Simulation summary

## elementary step CNH* + * → CN* + H* on Co(0001)
harmonic transition-state theory on optB88-vdW//rev-vdW-DF2 results
remark: the same calculation in rev-vdW-DF2 missed its lab check on barriers
decadic logarithm of the forward rate coefficient in s⁻¹ at 200 °C: 5.4
decadic logarithm of the forward rate coefficient in s⁻¹ at 300 °C: 6.7
decadic logarithm of the forward rate coefficient in s⁻¹ at 400 °C: 7.6
base-10 logarithm of the per-site reverse rate constant in s⁻¹ at 300 °C and unit coverages: 3.8

## O elimination from cyclo[C(CH2CH3)(O)CHCHCHCH]* to give (EtCp)* + O* on Ni(111)
harmonic transition-state theory on r2SCAN+rVV10//rev-vdW-DF2 results
remark: the same calculation in rev-vdW-DF2 missed its lab check on barriers
decadic logarithm of the forward rate coefficient in s⁻¹ at 200 °C: 9.3
decadic logarithm of the forward rate coefficient in s⁻¹ at 300 °C: 10.0
decadic logarithm of the forward rate coefficient in s⁻¹ at 400 °C: 10.5
base-10 logarithm of the per-site reverse rate constant in s⁻¹ at 300 °C and unit coverages: 0.9

## reaction Sc(acac)3* + H* → Sc(acac)2* + Hacac* on Al/Sc-terminated Al3Sc(111), Hacac: acetylacetone (enol), acac: acetylacetonate
harmonic transition-state theory on optB88-vdW//rev-vdW-DF2 results
remark: the same calculation in rev-vdW-DF2 missed its lab check on barriers; DFT didn't follow the whole path
log10 of the forward rate constant in site⁻¹ s⁻¹ at 200 °C and unit coverages: -8.3
log10 of the forward rate constant in site⁻¹ s⁻¹ at 300 °C and unit coverages: -4.5
log10 of the forward rate constant in site⁻¹ s⁻¹ at 400 °C and unit coverages: -1.8
base-10 logarithm of the per-site reverse rate constant in s⁻¹ at 300 °C and unit coverages: 7.6

## CH3C(C)CH2(a) → CH3C(C)CH(a) + H(a) on the Al-terminated (110) face of Al3Ti
harmonic transition-state theory on rev-vdW-DF2 results
remark: this method missed its lab check on barriers
decadic logarithm of the forward rate coefficient in s⁻¹ at 200 °C: 2.5
decadic logarithm of the forward rate coefficient in s⁻¹ at 300 °C: 4.5
decadic logarithm of the forward rate coefficient in s⁻¹ at 400 °C: 6.0
base-10 logarithm of the per-site reverse rate constant in s⁻¹ at 300 °C and unit coverages: 3.9